Calculated properties

The initial uptake of bis(cyclopentadienyl)cobalt with no inhibitor on clean Mo(110) vs. amorphous SiO₂ with 4.1 OH/nm² (precursor at 10 Pa) was studied in transition-state theory on r2SCAN+rVV10 (no better than guessing on published processes) (remark: this method missed its lab check on sticking probabilities; first steps on ideal surfaces, not a film's selectivity; one patch of a glass that a learned potential made; the slab has a lower form; this approach missed its lab check on selectivity; uptake on Mo(110) may be too high), where its decadic logarithm of the uptake rate ratio r(Mo(110))/r(SiO₂) at 150 °C equals 5.8, its decadic logarithm of the uptake rate ratio r(Mo(110))/r(SiO₂) at 250 °C equals 5.3 and its decadic logarithm of the uptake rate ratio r(Mo(110))/r(SiO₂) at 350 °C equals 5.2.